Relaxed structures from a DFT study of a Ga vacancy near the interface of SiO2 on GaN(1-100)

They can include metastable forms and reference structures, such as a clean host or a free molecule. Learned potentials proposed many of the starting structures, and made any amorphous part.

A periodic cell (Ga79H4N80O70Si35, charge -3), relaxed in HSE06:
268
Lattice="12.7344 0 0 0 10.3688 0 -0.7418 0.9081 25.2844" pbc="T T T"
N 10.893 4.693 0.389
Ga 10.91 2.721 0.605
N 1.436 4.75 0.59
N 4.59 4.832 0.631
Ga 1.39 8.03 0.629
N 10.852 9.871 0.645
N 1.478 10.023 0.599
Ga 1.396 2.808 0.705
N 7.695 4.604 0.651
Ga 10.934 7.91 0.679
Ga 7.753 7.997 0.723
Ga 4.604 2.874 0.83
Ga 4.558 8.041 0.829
N 4.627 10.004 0.839
N 7.696 9.971 0.909
Ga 7.761 2.708 0.97
Ga 12.523 0.23 1.515
Ga 12.515 5.395 1.49
N 12.512 2.159 1.551
Ga 9.355 5.342 1.602
Ga 2.956 5.453 1.611
N 9.343 7.301 1.625
N 12.561 7.366 1.573
Ga 9.351 0.198 1.745
Ga 2.987 0.28 1.709
N 9.421 2.125 1.718
N 2.985 2.228 1.693
Ga 6.195 5.399 1.683
N 2.927 7.407 1.674
N 6.162 7.351 1.697
N 6.127 2.201 1.845
Ga 6.158 0.263 1.855
N -0.03 4.691 3.199
N 9.162 4.678 3.31
Ga 12.496 2.856 3.417
N 2.998 4.809 3.448
Ga 12.498 7.953 3.447
N 12.554 9.963 3.361
Ga 2.952 2.865 3.517
Ga 9.402 2.852 3.53
N 6.128 4.797 3.517
Ga 9.402 7.907 3.502
Ga 2.935 8.003 3.511
Ga 6.174 7.978 3.54
N 9.329 9.917 3.524
N 2.974 9.965 3.505
Ga 6.171 2.857 3.624
N 6.146 9.932 3.618
Ga 1.282 5.401 4.31
Ga 1.346 0.238 4.364
Ga 10.965 0.163 4.383
N 10.97 2.135 4.416
N 1.367 2.177 4.393
Ga 4.545 5.434 4.404
Ga 7.827 5.392 4.376
N 7.761 7.347 4.431
N 1.369 7.362 4.416
N 4.543 7.384 4.435
N 10.973 7.532 4.402
Ga 4.541 0.241 4.456
Ga 7.78 0.215 4.455
N 4.54 2.192 4.461
N 7.772 2.158 4.465
Ga 1.352 2.828 6.207
Ga 10.944 2.849 6.22
N 1.367 4.78 6.199
Ga 1.357 7.992 6.236
Ga 7.772 7.985 6.25
Ga 10.957 7.964 6.194
N 1.371 9.951 6.219
Ga 4.552 2.835 6.266
Ga 7.777 2.822 6.264
N 4.556 4.788 6.259
N 7.753 4.772 6.25
Ga 4.545 8.007 6.264
N 7.754 9.938 6.289
N 4.545 9.96 6.283
N 10.949 9.958 6.264
N 10.933 4.689 6.441
Ga 2.935 5.421 7.123
Ga 6.172 5.416 7.139
Ga 9.385 5.396 7.131
Ga 12.485 5.402 7.119
Ga -0.211 10.593 7.147
Ga 2.939 10.602 7.147
Ga 6.156 10.6 7.15
N -0.196 2.16 7.167
N 2.953 2.187 7.154
N 6.157 2.187 7.174
N 9.339 2.16 7.197
N -0.189 7.364 7.223
N 2.954 7.376 7.212
N 6.144 7.369 7.178
N 9.359 7.359 7.175
Ga 9.366 10.592 7.151
Ga -0.226 2.848 8.951
Ga 2.955 2.835 8.954
Ga 6.166 2.838 8.981
Ga 9.345 2.845 8.992
N -0.192 4.793 9.045
N 2.956 4.793 8.985
N 6.162 4.791 9.008
Ga -0.184 8.003 9.036
Ga 2.953 8.021 9.044
Ga 6.144 8.012 8.993
Ga 9.369 8.002 8.97
N -0.202 9.953 9.007
N 2.955 9.967 8.997
N 6.142 9.963 8.993
N 9.348 9.959 9.01
N 9.323 4.783 9.053
N 1.369 2.177 9.868
N 4.563 2.185 9.873
N 10.934 2.198 9.939
Ga 4.555 5.439 9.865
Ga 7.759 5.407 9.938
Ga 10.929 5.4 9.924
Ga 1.376 5.453 9.914
N 7.756 7.361 9.876
Ga 1.374 10.583 9.92
Ga 4.548 10.595 9.892
Ga 7.74 10.624 9.861
Ga 10.945 10.609 9.889
N 7.737 2.208 9.959
N 4.548 7.391 9.989
N 10.952 7.36 9.958
N 1.408 7.4 10.095
Ga 1.376 2.878 11.624
Ga 7.769 8.04 11.638
Ga 4.55 2.853 11.651
N 1.371 4.839 11.744
N 4.56 4.81 11.688
N 4.53 9.963 11.73
N 7.717 9.984 11.679
N 10.947 9.957 11.727
Ga 7.716 2.838 11.794
Ga 10.939 2.854 11.752
N 7.776 4.78 11.824
N 10.905 4.8 11.818
Ga 4.576 8.027 11.831
Ga 10.952 8.008 11.752
N 1.386 9.938 11.764
Ga 1.404 8.017 11.988
N 2.95 2.236 12.524
N -0.164 2.154 12.615
N 9.338 2.151 12.635
N 6.248 7.341 12.622
Ga 9.325 10.588 12.575
N 6.087 2.147 12.724
Ga -0.216 5.37 12.74
Ga 2.987 5.411 12.661
Ga 6.142 5.379 12.654
N 9.319 7.429 12.653
Ga -0.205 10.55 12.677
Ga 2.959 10.621 12.705
Ga 6.131 10.552 12.653
Ga 9.342 5.443 12.798
N -0.244 7.33 12.909
N 3.111 7.373 13.116
H 9.368 2.424 13.616
Si 0.042 2.772 14.232
Si 2.897 2.864 14.157
O 2.901 4.448 14.171
O 5.97 4.414 14.195
Si 9.219 8.193 14.243
O 6.096 9.551 14.191
O 9.168 9.786 14.185
H 2.888 10.307 14.194
Si 5.748 2.842 14.315
O -0.183 4.35 14.26
Si 6.376 7.982 14.252
O -0.232 9.626 14.267
Si 12.145 8.088 14.495
O 9.452 5.061 14.598
O 1.508 2.313 14.787
O 4.272 2.351 14.826
Si 3.64 7.489 14.867
O 7.832 7.626 14.896
O 10.604 7.771 14.941
O 5.22 7.103 14.968
O 11.658 1.944 15.058
O 6.674 2.169 15.426
O 3.676 8.921 15.679
O 2.855 6.461 15.837
O 0.157 7.404 15.752
Si 9.353 4.734 16.159
O 7.895 4.16 16.526
Si 11.363 2.318 16.59
O 10.375 3.561 16.598
Si 7.253 2.729 16.814
O 8.23 1.514 17.16
O 0.02 2.736 17.278
O 9.609 5.889 17.258
Si 3.897 9.165 17.276
O 10.762 1.056 17.395
Si 0.095 7.601 17.364
Si 2.785 6.426 17.461
O 0.402 9.175 17.584
O 2.799 10.299 17.649
O 1.244 6.602 17.919
O 6.253 2.978 18.039
O 3.632 7.713 17.957
O 5.286 9.629 17.992
O 3.408 5.106 18.146
Si 9.358 1.111 18.196
O 11.484 7.3 18.182
Si 1.448 9.992 18.486
Si 10.118 6.56 18.629
Si 0.432 2.511 18.819
O 9.025 10.057 18.796
O 0.823 0.973 19.061
O 1.648 3.469 19.112
O 8.944 7.55 19.122
O 9.427 2.269 19.319
Si 3.095 4.056 19.349
O 4.149 2.848 19.407
Si 5.733 2.587 19.508
Si 5.628 9.868 19.588
O 1.855 9.006 19.668
O 6.037 1.041 19.802
O 11.961 2.945 19.775
Si 8.561 8.932 19.84
O 10.433 5.633 19.934
O 6.944 9.012 20.032
Si 10.597 2.412 20.437
O 4.312 9.596 20.504
O 6.417 3.43 20.702
O 3.089 4.731 20.799
Si 2.925 8.797 20.845
O 10.883 0.922 20.94
O 3.352 7.267 20.917
O 8.163 5.342 21.122
O 5.465 5.799 21.196
O 9.433 9.121 21.197
Si 9.762 5.112 21.335
O 10.089 3.526 21.471
Si 6.697 4.792 21.534
Si 3.879 5.906 21.549
O 12.069 9.022 21.767
Si 10.717 9.931 21.806
O 2.058 9.182 22.128
O 10.354 5.79 22.694
Si 0.585 9.322 22.805
O 6.703 4.652 23.136
O 3.461 5.808 23.107
O 0.328 10.905 23.112
O 10.519 10.449 23.299
O 2.641 0.886 23.847
O 8.204 11.043 23.832
O 8.262 6.566 23.878
O 5.428 11.079 23.891
O 5.623 6.79 24.046
Si 9.862 6.459 24.124
O 0.563 8.454 24.145
Si 6.894 5.834 24.24
Si 9.735 1.032 24.316
Si 1.111 1.293 24.288
O 10.079 2.592 24.354
O 0.816 2.853 24.375
Si 4.05 6.613 24.388
O 10.395 7.935 24.354
Si 4.034 1.297 24.527
O 3.506 8.099 24.523
H 7.006 8.704 24.488
Si 6.859 1.168 24.572
O 4.066 2.89 24.562
O 6.936 2.738 24.682
H 0.773 5.967 24.906

A periodic cell (Ga159H8N160O140Si70, charge +4, net moment 1 μB), relaxed in HSE06:
537
Lattice="12.7344 10.3688 0 -12.7344 10.3688 0 -0.7418 0.9081 25.2844" pbc="T T T"
N -1.889 14.99 0.273
N -1.84 4.704 0.405
Ga -1.856 13.059 0.54
N 1.43 15.146 0.476
Ga -0.239 16.122 0.528
Ga -1.822 2.734 0.564
N 4.581 4.857 0.615
Ga -1.803 7.918 0.629
Ga 1.407 8.035 0.578
N -1.886 9.875 0.623
N 1.473 10.038 0.58
N -11.255 10.093 0.596
Ga 1.407 13.178 0.65
N -5.017 15.002 0.628
N 4.556 15.22 0.635
Ga 1.452 18.517 0.606
Ga 1.408 2.823 0.665
N -5.027 4.62 0.69
N 1.4 4.773 0.656
Ga -4.998 8.015 0.665
Ga 7.732 8.05 0.679
N 10.854 9.921 0.653
Ga -1.805 18.378 0.662
Ga -8.162 8.08 0.781
Ga 4.556 8.071 0.784
N -8.113 10.031 0.804
N 4.623 10.028 0.813
Ga -8.138 13.272 0.777
Ga 4.6 13.264 0.791
N -5.049 9.988 0.871
N 7.703 10.007 0.89
Ga -5.01 13.081 0.875
Ga 7.733 13.081 0.93
Ga -0.254 5.43 1.45
Ga -0.212 10.558 1.409
Ga -3.386 15.76 1.415
Ga -0.202 0.279 1.492
Ga -3.394 5.357 1.519
N -0.228 12.566 1.541
Ga 2.953 15.895 1.55
N -0.157 17.766 1.537
N -0.216 2.218 1.563
Ga -6.559 5.437 1.628
Ga 6.175 5.443 1.617
Ga 2.973 5.494 1.576
N -3.396 7.31 1.606
N -0.179 7.393 1.577
N -3.366 17.685 1.585
N -6.573 7.379 1.674
N 2.929 7.436 1.664
N 6.17 7.384 1.673
Ga -3.405 10.555 1.674
Ga 9.341 10.609 1.719
Ga -9.73 10.698 1.675
Ga 2.991 10.657 1.666
N -3.337 12.5 1.683
N 9.409 12.545 1.71
N -9.744 12.637 1.67
N 2.964 12.624 1.67
N 2.93 17.823 1.674
Ga 6.15 10.649 1.818
Ga -6.586 10.652 1.806
N -6.607 12.595 1.807
N 6.109 12.586 1.824
N -3.623 15.042 3.231
N -0.227 4.812 3.341
Ga -0.223 2.845 3.405
N -3.377 4.791 3.408
N 2.974 4.834 3.423
Ga -3.4 7.942 3.438
Ga -0.187 7.998 3.404
N -0.193 10.02 3.355
Ga -0.216 12.742 3.399
N 2.958 15.188 3.411
Ga -0.213 18.377 3.402
N -0.181 20.35 3.353
Ga -3.347 2.833 3.508
Ga 2.969 2.879 3.49
Ga -6.569 8.01 3.504
Ga 2.961 8.026 3.485
Ga 6.169 8.02 3.503
Ga 9.403 7.961 3.462
Ga -9.754 8.089 3.479
N -3.416 9.91 3.49
N 9.356 9.937 3.51
N -9.759 10.022 3.487
N 2.987 9.993 3.483
Ga -3.404 13.123 3.473
Ga 2.983 13.219 3.482
N -6.581 15.183 3.473
N 6.164 15.175 3.476
N -6.595 9.959 3.586
N 6.161 9.965 3.597
Ga -6.59 13.232 3.58
Ga 6.163 13.224 3.595
N -0.487 15.256 3.838
Ga -1.783 5.435 4.338
Ga 1.354 5.442 4.329
Ga -1.811 10.453 4.341
N -1.763 2.184 4.403
N 1.362 2.234 4.37
Ga -4.952 5.421 4.381
Ga 4.542 5.46 4.383
N -8.192 7.398 4.419
N -4.977 7.367 4.414
N -1.773 7.409 4.382
N 1.367 7.405 4.405
N 4.557 7.403 4.416
N 7.783 7.384 4.405
Ga -8.189 10.642 4.45
Ga -4.988 10.579 4.44
Ga 1.403 10.558 4.387
Ga 4.562 10.624 4.45
Ga 7.787 10.614 4.437
Ga 10.974 10.583 4.371
Ga -11.378 10.655 4.354
N -4.967 12.544 4.442
N -1.813 12.497 4.381
N -8.19 12.592 4.445
N 1.37 12.571 4.391
N 4.535 12.586 4.449
N 7.783 12.573 4.439
N -1.425 15.555 4.356
Ga -4.998 15.837 4.38
Ga 4.608 15.829 4.386
N -1.74 17.825 4.379
N 1.385 17.8 4.417
Ga 1.658 15.958 4.518
Ga -1.787 2.845 6.227
Ga 1.365 2.857 6.213
N -4.963 4.798 6.225
N -1.792 4.809 6.19
N 1.367 4.816 6.184
N 4.556 4.805 6.22
Ga -1.776 7.997 6.242
Ga 7.752 8.058 6.228
N -11.361 10.02 6.207
N -1.785 10.017 6.233
N 1.394 9.969 6.22
N 10.962 9.976 6.232
Ga -1.805 12.671 6.245
Ga 1.391 13.183 6.232
N -4.963 15.151 6.212
N 1.398 15.159 6.224
N 4.578 15.17 6.221
Ga -1.767 18.392 6.182
Ga -8.173 8.038 6.264
Ga -4.983 7.995 6.253
Ga 1.389 7.998 6.253
Ga 4.556 8.03 6.259
N -8.192 9.983 6.264
N -4.995 9.954 6.264
N 4.561 9.981 6.266
N 7.773 9.985 6.267
Ga -8.185 13.219 6.264
Ga -4.988 13.186 6.256
Ga 4.572 13.208 6.271
Ga 7.779 13.21 6.267
Ga 1.4 18.474 6.258
Ga 2.947 5.44 7.141
N -9.78 12.587 7.143
N 2.96 12.573 7.149
Ga -0.208 0.272 7.164
N -0.209 2.218 7.153
Ga -6.541 5.433 7.161
Ga -3.368 5.427 7.157
Ga -0.214 5.435 7.15
Ga 6.106 5.442 7.156
N -6.589 7.382 7.169
N -3.367 7.393 7.158
N -0.194 7.402 7.204
N 2.971 7.393 7.199
N 6.169 7.386 7.156
Ga -3.429 10.53 7.196
Ga -0.154 10.532 7.196
Ga -9.779 10.641 7.17
Ga -6.598 10.611 7.17
Ga 2.981 10.607 7.18
Ga 6.166 10.621 7.166
Ga 9.378 10.63 7.158
N -6.571 12.574 7.16
N -3.404 12.55 7.193
N -0.192 12.56 7.161
N 6.171 12.577 7.161
N 9.366 12.58 7.179
Ga 3.067 15.824 7.202
N -3.357 17.762 7.157
N -0.178 17.787 7.212
N 2.956 17.765 7.2
Ga -3.709 15.939 7.355
Ga 0.136 15.961 7.371
Ga -0.218 2.854 8.987
N -3.377 4.799 8.995
N -0.215 4.81 8.988
N 2.962 4.806 8.966
Ga -6.588 8.019 9.018
Ga -3.362 8 9.011
Ga 6.151 8.027 9.011
N -9.777 9.983 8.988
N -6.59 9.972 8.983
N -3.384 9.967 9.011
N -0.197 9.964 9.011
N 2.965 9.976 8.996
N 6.156 9.973 8.979
N 9.363 9.995 8.987
Ga -9.772 13.218 8.975
Ga -6.573 13.21 9
Ga -0.219 13.186 9.014
Ga 2.976 13.198 8.991
Ga 6.175 13.214 9.001
Ga 9.35 13.217 9.026
N -3.371 15.147 9.01
N -6.553 15.169 8.983
N -0.218 15.155 9.006
N 2.963 15.165 8.993
N 6.172 15.168 8.99
Ga -3.348 18.434 9.02
N -0.197 20.362 8.993
Ga -0.171 8.003 9.081
Ga 2.966 8.026 9.068
Ga -3.395 13.187 9.052
Ga -0.173 18.442 9.109
Ga 2.968 18.416 9.079
N -1.794 2.219 9.942
N 1.374 2.193 9.862
Ga -4.96 5.407 9.949
Ga 4.555 5.447 9.887
Ga 1.375 5.46 9.918
N -4.972 7.361 9.867
N 7.781 7.359 9.853
Ga -8.183 10.6 9.922
Ga -5.008 10.62 9.899
Ga -1.787 10.598 9.934
Ga 4.565 10.593 9.922
Ga 7.743 10.639 9.883
Ga 10.952 10.637 9.924
N 1.375 12.549 9.864
N -8.166 12.561 9.866
N -1.798 12.572 9.938
N 4.575 12.557 9.871
Ga 4.585 15.816 9.91
Ga -1.8 5.415 9.964
N -8.182 7.395 9.985
N -1.777 7.372 9.959
N 4.565 7.396 9.975
Ga -11.345 10.604 9.952
Ga 1.396 10.573 9.964
N -4.994 12.583 9.952
N 7.748 12.59 9.95
Ga -5.001 15.784 9.997
Ga -1.802 15.812 9.984
Ga 1.42 15.84 9.984
N -1.772 17.75 9.953
N 1.412 7.406 10.081
N 1.405 17.776 10.082
Ga 1.377 2.878 11.65
N 1.364 4.838 11.719
N 4.566 4.804 11.678
Ga -4.961 8.032 11.662
Ga 7.778 8.042 11.656
N -8.202 9.959 11.73
N -5.014 9.98 11.684
N -1.784 9.954 11.734
N 4.541 9.957 11.73
N 7.73 9.981 11.67
N 10.953 9.96 11.724
Ga -8.183 13.216 11.677
Ga 1.384 13.227 11.663
Ga 4.564 13.21 11.684
N 1.367 15.192 11.745
N 4.564 15.169 11.693
Ga -1.788 2.857 11.792
N -4.947 4.777 11.797
N -1.826 4.802 11.807
Ga -1.773 8.001 11.795
N -11.346 9.936 11.762
N 1.391 9.932 11.772
Ga -5.027 13.194 11.836
Ga -1.789 13.215 11.801
Ga 7.719 13.205 11.825
N -4.949 15.138 11.809
N -1.823 15.165 11.799
Ga -1.769 18.387 11.799
Ga -8.156 8.027 11.868
Ga 4.58 8.024 11.858
Ga 1.42 8.011 12.041
Ga 1.424 18.395 12.059
N -9.784 12.597 12.521
N 2.958 12.588 12.523
N -0.16 2.151 12.615
N -6.484 7.33 12.615
N 6.259 7.329 12.603
Ga -3.408 10.577 12.611
Ga 9.33 10.588 12.603
N -3.395 12.514 12.641
N -0.162 12.513 12.614
N 9.343 12.518 12.643
N -3.408 17.787 12.645
Ga 2.985 5.413 12.661
N -3.414 7.422 12.653
Ga -6.603 10.543 12.682
Ga -0.199 10.542 12.712
Ga 6.143 10.544 12.676
Ga -9.771 10.621 12.731
Ga 2.972 10.608 12.734
N -6.646 12.505 12.721
N 6.099 12.505 12.725
Ga -6.597 15.747 12.676
Ga 6.155 15.744 12.673
Ga 3 15.777 12.693
Ga -0.199 20.926 12.704
Ga -3.393 5.441 12.822
Ga -0.211 5.371 12.762
Ga -0.211 15.74 12.774
Ga -3.392 15.812 12.823
N -0.238 7.324 12.912
N -0.238 17.69 12.907
N 3.106 7.368 13.101
N 3.1 17.734 13.114
H -3.365 12.789 13.624
H 9.369 12.791 13.626
O 2.89 4.445 14.153
O -6.646 9.528 14.19
O 6.105 9.525 14.183
O -3.574 9.768 14.197
O 9.164 9.766 14.186
H -9.846 10.265 14.207
H 2.898 10.266 14.213
Si -9.841 13.231 14.169
Si 2.898 13.213 14.176
O -6.743 14.763 14.184
O 2.878 14.797 14.171
O 5.981 14.765 14.184
Si 0.039 2.76 14.256
O -0.191 4.338 14.253
Si -6.362 7.961 14.268
Si 6.378 7.957 14.258
Si -3.517 8.175 14.267
O -0.226 9.608 14.273
Si 0.037 13.123 14.256
Si -6.982 13.196 14.337
Si 5.763 13.195 14.341
O -0.186 14.702 14.254
Si -3.514 18.545 14.261
O -0.222 19.976 14.26
Si -0.583 8.072 14.528
Si -0.58 18.444 14.522
O -3.319 5.022 14.586
O -3.284 15.358 14.57
O 1.51 2.3 14.784
O 1.506 12.648 14.775
O -8.465 12.713 14.814
O 4.278 12.702 14.816
O -7.524 7.065 14.941
O 5.215 7.057 14.924
Si 3.641 7.474 14.898
O -4.906 7.596 14.892
O 7.835 7.586 14.881
O -2.128 7.745 14.934
Si 3.637 17.845 14.914
O -2.124 18.112 14.928
O -1.099 12.298 15.043
O -1.074 1.911 15.051
O -6.073 12.498 15.431
O 6.68 12.512 15.438
O -9.041 8.908 15.698
O 3.714 8.907 15.683
O 2.852 6.443 15.845
O 0.163 7.377 15.764
O 0.174 17.747 15.75
O 2.856 16.803 15.856
Si -3.395 15.06 16.149
Si -3.411 4.695 16.16
O -4.846 14.474 16.504
O 7.865 14.504 16.537
Si -1.398 2.278 16.589
O -2.407 3.499 16.555
Si -1.381 12.658 16.593
O -2.357 13.911 16.602
Si -5.472 13.04 16.825
Si 7.244 13.065 16.847
O -4.496 11.814 17.12
O -3.115 5.855 17.236
O 8.204 11.839 17.194
O -3.162 16.267 17.19
O -0.027 2.734 17.29
Si -8.845 9.154 17.309
Si 3.901 9.156 17.294
O 0.024 13.077 17.251
Si 0.092 7.58 17.386
O -1.967 11.385 17.385
O 10.744 11.375 17.377
Si 0.098 17.942 17.373
Si 2.782 6.409 17.48
Si 2.78 16.769 17.49
O 0.393 9.155 17.582
O 2.791 10.282 17.639
O 0.404 19.513 17.582
O -9.945 10.285 17.665
O 1.243 6.582 17.934
O 1.235 16.936 17.932
O -9.124 7.7 17.979
O 3.629 7.7 17.963
O -7.457 9.611 18.024
O 5.284 9.623 18.016
O -6.435 13.291 18.077
O 6.243 13.316 18.07
O 3.412 5.089 18.157
O -1.262 7.28 18.188
Si -3.381 11.408 18.169
Si 9.355 11.434 18.203
O 3.414 15.457 18.176
O -1.269 17.647 18.152
Si -11.304 9.982 18.488
Si 1.438 9.985 18.475
Si -2.624 6.526 18.613
Si -2.638 16.909 18.567
Si 0.409 2.499 18.824
O -3.703 9.987 18.778
O 9.058 10.015 18.831
Si 0.424 12.866 18.8
O 1.629 3.456 19.102
O -3.814 7.485 19.125
O -11.946 11.325 19.054
O 0.816 11.333 19.056
O 1.619 13.842 19.119
O -3.797 17.874 19.133
Si 3.088 4.011 19.329
O -3.335 12.561 19.305
O 9.443 12.585 19.335
O -8.6 13.164 19.365
O 4.122 13.166 19.415
Si 3.082 14.385 19.355
Si -7.022 12.905 19.519
Si 5.707 12.923 19.53
Si -7.113 9.83 19.618
Si 5.629 9.845 19.61
O 1.837 9.013 19.677
O -0.803 13.283 19.743
O 1.818 19.388 19.703
O -0.773 2.902 19.827
Si -4.188 8.876 19.823
Si 8.553 8.889 19.844
O -2.322 15.922 19.838
O -2.312 5.589 19.922
O -6.716 11.372 19.864
O 6.027 11.387 19.86
O -5.796 8.973 20.054
O 6.944 8.985 20.053
Si -2.154 12.728 20.396
Si -2.148 2.387 20.463
O -8.426 9.537 20.544
O 4.32 9.539 20.534
O -6.39 13.772 20.744
O 6.368 13.798 20.735
O 3.114 4.653 20.805
Si -9.832 8.775 20.848
Si 2.915 8.77 20.827
O 3.1 15.037 20.826
O 3.278 7.22 20.907
O 3.266 17.596 20.939
O -1.848 11.262 20.961
O -4.608 15.686 21.05
O 10.841 11.296 21.083
O -4.591 5.344 21.151
O 5.45 5.819 21.231
O -3.308 9.068 21.19
O 9.419 9.059 21.229
Si -3.019 15.406 21.199
O 5.451 16.199 21.233
Si -2.992 5.082 21.306
O -2.685 13.843 21.437
O -2.68 3.503 21.492
Si 3.847 5.874 21.512
Si -6.068 15.155 21.493
Si 6.671 15.167 21.525
Si 3.854 16.25 21.527
O -0.669 8.968 21.759
Si -2.022 9.878 21.763
O -0.687 19.341 21.806
Si -2.045 20.25 21.822
O 2.069 9.152 22.144
O -10.682 9.155 22.169
O -2.46 16.126 22.591
O -2.406 5.763 22.695
Si 0.585 9.278 22.767
Si 0.575 19.663 22.799
O 3.46 5.791 23.101
O -12.447 10.873 23.145
O 0.308 10.864 23.106
O -5.96 15.092 23.128
O 3.467 16.159 23.119
O 6.69 15.066 23.157
O -2.211 10.372 23.292
O 10.49 10.281 23.388
O -4.524 11.028 23.807
O 8.217 11.069 23.816
O -10.111 11.295 23.825
O 2.631 11.28 23.832
O -7.314 11.079 23.865
O 5.431 11.094 23.883
O -4.492 17.12 23.906
O -4.467 6.625 23.963
Si -2.933 16.759 23.979
Si -2.861 6.463 24.081
O -7.113 6.834 24.149
O 5.606 6.853 24.091
O 0.55 8.426 24.14
Si -5.839 5.866 24.235
Si -2.987 11.369 24.242
Si -11.638 11.699 24.237
Si 1.096 11.66 24.227
Si -5.847 16.285 24.187
O 0.536 18.807 24.186
O -2.597 2.577 24.348
O 0.788 2.887 24.348
Si 4.018 6.637 24.339
Si 9.754 11.395 24.274
O -2.609 12.924 24.333
O -2.276 7.908 24.368
H -5.701 8.738 24.436
O 0.763 13.218 24.353
Si 4.034 16.999 24.358
O -9.281 8.099 24.53
O 3.458 8.111 24.517
H 7.025 8.763 24.451
Si -5.878 11.538 24.505
Si 6.864 11.563 24.527
Si -8.704 11.691 24.472
Si 4.033 11.69 24.482
O -8.64 13.281 24.532
O 4.066 13.282 24.541
O -2.088 18.068 24.479
O -5.768 13.111 24.613
O 6.955 13.132 24.654
H 1.008 16.21 24.798
H 0.687 6.017 24.974
